Si dangling bond (backed by two O and one Si) with Al in place of the Si near the interface of SiO2 on Si(110), distance from interface 1 into the amorphous SiO2: 1.4 Å by r2SCAN (remark: one site in one model; not checked against measurements) -> passivation reaction energy (negative if exothermic) exchanging atoms with fcc Al and Si (Fermi level at mid-gap of Si) -1.48 eV